Calculated properties

With r²SCAN, we obtain for SrMgHfZrSb4 in P-1 a Mg$_{2}$HfZrSb$_{4}$–Sr$_{2}$HfZrSb$_{4}$ mixing energy (P2/m endmembers as reference) of 30.73 meV/atom.